DFT results

Cu$_{4}$Ca$_{2}$Si$_{3}$P (space group P4mm), neutral Cu-on-Si antisite defect (site 3 of 3), 40 atoms per supercell by HISS → DOS near E$_{F}$ (about ±0.4 eV) 0.201 states/eV per atom